First-principles data

- CsTaF₆ (Fm3̄m, No. 225): HSE06 hybrid DFT net spin moment 0.00 Bohr magnetons per atom